According to DFT (PBE), F_i (q = 0) in CdMgO6Zn4 (P1, triclinic) (24-atom cell) has a maximum change in position of a host atom of 0.213 Å.
According to optB88-vdW, N2TaZr (P-3m1, trigonal) (remark: doubtful: it includes the strain energy of another functional's geometry) has a formation enthalpy of -1.4 eV/atom.
According to DFT (PBE), Co3Fe (Pm-3m, cubic) has a DOS within ~0.4 eV of E_F of 1.113 states/eV per atom, a spin polarization ratio near the Fermi energy of -53.58 %, a Voigt–Reuss–Hill shear modulus of 86.23 GPa, a VRH-averaged elastic modulus E of 226.4 GPa, an elastic stiffness constant C11 of 264.3 GPa and an elastic stiffness constant C12 of 170.2 GPa.
According to DFT (PBE), Cl_N in C3Hf4N (P4/mmm, tetragonal) (under +1.6% of biaxial strain in the (001) plane, 1 in 4) has a DOS within ~0.4 eV of E_F of 0.191 states/eV per atom.
At the HSE06@PBE level, Ga2InN3 (Cmc21, orthorhombic) shows a calculated E_gap of 1.9 eV.
At the PET-MAD-S 1.6+D3(BJ) (machine-learned potential) level, AgBr4Cu3 (P-43m, cubic) shows a formation enthalpy of -0.4 eV/atom.
At the DFT (PBE) level, V_Al (q = 0) in AlNi2O6Sb (R3, rhombohedral) (40-atom cell) shows an average outward movement of the atoms coordinating the defect site of 0.154 Å and a maximum change in position of a host atom of 0.213 Å.
According to HSE06 hybrid DFT, the (11-20) surface of PbSnTe2 (R-3m) (9.2 Å film) has a calculated E_gap of 1.2 eV.
At the PBE+D3(BJ) level, Si substituting for As (site 3 of 3) in a sheet of Ge2AsP (16.7% Si) (remark: doubtful) shows an ionization energy of 5.2 eV.
At the WC level, Bi_Mg in MgO (Fm-3m, cubic) (1 in 16) (remark: doubtful: it includes the strain energy of another functional's geometry) shows an energy of substitution of 8.6 eV.
According to PBE+D3(BJ), a sheet of Sb4SeTe5 (Cm) (1 layer) has a mean NN distance of 2.955 Å, a distance between the outermost atomic planes of 7.482 Å, a unit cell dimension a of 4.195 Å and a cell length b of 7.274 Å.
According to DFT (PBEsol), Au5CoSn6 (P-3m1, trigonal) has a DOS within ~0.4 eV of E_F of 0.438 states/eV per atom.